Task: estimate the r2SCAN+U result for Li3Cr4O8 (No. 166).
Answer: ΔH_f -2.31 eV/atom

Q: What does r2SCAN+rVV10 give for Tl2Hg3S4 (No. 15)?
A: The ΔH_f is -0.31 eV/atom.

Task: estimate the DFT-r2SCAN result for CaNi3Ge2 (P63/mmc).
Answer: ΔH_f -0.48 eV/atom

Q: What does DFT-r2SCAN give for V4Pt5Zn (No. 123)?
A: The ΔH_f is -0.64 eV/atom.

Task: estimate the DFT-r2SCAN result for Hf3NiPdAuAl3 (P-6).
Answer: ΔH_f -0.69 eV/atom

Task: estimate the r2SCAN+rVV10 result for KEuPSe4 (No. 11).
Answer: ΔH_f -1.16 eV/atom

Q: What does DFT-r2SCAN give for ZrIrCu (No. 63)?
A: The ΔH_f is -0.65 eV/atom.

Task: estimate the r2SCAN+rVV10 result for SnIBr (No. 156).
Answer: ΔH_f -0.65 eV/atom

Task: estimate the DFT-r2SCAN result for MnSiPO (No. 26).
Answer: ΔH_f -1.07 eV/atom

Q: What does DFT-r2SCAN give for Li4MnSc3S8 (No. 166)?
A: The ΔH_f is -1.79 eV/atom.

Task: estimate the DFT-r2SCAN result for Li2HgZnF8 (No. 12).
Answer: ΔH_f -2.12 eV/atom

Q: What does DFT-r2SCAN give for Ba6RuAu (No. 148)?
A: The ΔH_f is -0.13 eV/atom.

Task: estimate the r2SCAN+rVV10 result for C12H14Cl2N2OSZn (No. 2).
Answer: ΔH_f -0.23 eV/atom

Q: What does r2SCAN+rVV10 give for C28H46Pb (No. 2)?
A: The ΔH_f is -0.11 eV/atom.

Q: What does DFT-r2SCAN give for Na2CrRh2Se6 (C2/m)?
A: The ΔH_f is -0.80 eV/atom.

Q: What does DFT-r2SCAN give for Y(SH)S (No. 11)?
A: The ΔH_f is -1.56 eV/atom.

Q: What does r2SCAN+rVV10 give for Tl2Cr2GeTe6 (No. 12)?
A: The ΔH_f is -0.30 eV/atom.

Task: estimate the DFT-r2SCAN result for CaMgIr (P-62m).
Answer: ΔH_f -0.35 eV/atom

Task: estimate the r2SCAN+rVV10 result for Ba2CaNpS6 (No. 14).
Answer: ΔH_f -2.00 eV/atom

Q: What does DFT-r2SCAN give for MnNi2Pt8 (C2/m)?
A: The ΔH_f is -0.22 eV/atom.

Task: estimate the r2SCAN+rVV10 result for CaCdCl4 (P2/m).
Answer: ΔH_f -2.09 eV/atom

Q: What does r2SCAN+rVV10 give for Cu2MnGaTe4 (I-42m)?
A: The ΔH_f is -0.30 eV/atom.

Q: What does DFT-r2SCAN give for Bi7Ir3O18 (Cm)?
A: The ΔH_f is -1.13 eV/atom.

Task: estimate the DFT-r2SCAN result for CsHSO4 (No. 11).
Answer: ΔH_f -1.66 eV/atom
In the lab, CsHSO4 (P21/c) shows a formation enthalpy of -274 kcal/mol, or -1.697 eV/atom (298 K).

Q: What does DFT-r2SCAN give for Ca3YRhO6 (R-3c)?
A: The ΔH_f is -2.83 eV/atom.

Task: estimate the DFT-r2SCAN result for SrCu2Zn2 (I4/mmm).
Answer: ΔH_f -0.12 eV/atom

Task: estimate the r2SCAN+rVV10 result for Cs2IrBrCl5 (I4mm).
Answer: ΔH_f -1.49 eV/atom

Task: estimate the r2SCAN+rVV10 result for CsLiZrSe3 (P21/m).
Answer: ΔH_f -1.59 eV/atom

Task: estimate the DFT-r2SCAN result for ZnPtTaO6 (No. 102).
Answer: ΔH_f -1.70 eV/atom

Task: estimate the DFT-r2SCAN result for Hf2RhIn (No. 123).
Answer: ΔH_f -0.52 eV/atom

Q: What does r2SCAN+rVV10 give for La5SbSe4 (No. 71)?
A: The ΔH_f is -2.12 eV/atom.

Task: estimate the r2SCAN+U+rVV10 result for K2AgCuCl5 (No. 36).
Answer: ΔH_f -1.35 eV/atom